Computed values

| Crystal | Space group | Theory | Energy of mixing from BeCl2 and BeBr2 in the Ibam structure [meV/atom] |
|---|---|---|---|
| BeBrCl | #46 | rev-vdW-DF2 | 2.934 |